Computed values

When silicon at the aluminum position (4-fold site) in Ba₄CaInAl₅ (P6̄m2, #187) (1 out of 20) is calculated with hybrid DFT (HSE06), the DOS near E_F (about ±0.4 eV) is 0.458 states/eV per atom.